Computed values

* Pb4ZnCuO6 (C2/m): r²SCAN average distance from the Pb site to its 7 nearest neighbors 2.665 Å